Calculated properties

When InAlO3 in P63/mmc is calculated with PBE, the magnetization M is 0.00 μ_B/atom.
When HfIr2Pt in C2/m is calculated with r2SCAN, the magnetization M is 0.00 μ_B/atom.
We ran r2SCAN+rVV10 on SrCrO4 in I41/a and found that its magnetization M is 0.00 μ_B/atom.
We ran r2SCAN+rVV10 on Po1 Sc1 in P63/mmc and found that its magnetization M is 0.00 μ_B/atom.
When MgZrAl2 in P4/mmm is calculated with r2SCAN, the magnetization M is 0.00 μ_B/atom.
We ran r2SCAN on Ge1 Sc1 in Cmcm and found that its magnetization M is 0.00 μ_B/atom.
When Ca2 Rh2 Sm1 in C2/m is calculated with PBEsol (remark: 4f moments left out), the magnetization M is 0.00 μ_B/atom.
We ran HSE06+D3 on tetragonal BiOCl in P4/nmm and found that its magnetization M is 0.00 μ_B/atom.